Simulation summary

Crystal; Symmetry; System; Method; Result
Sr5Sn2O9; P42/mnm; -; HSE06 hybrid DFT; computed direct band gap 4.41 eV
Cr3SnC6SbTe2; P21/m; neutral C vacancy, C-rich; r2SCAN meta-GGA; E_f 7.79 eV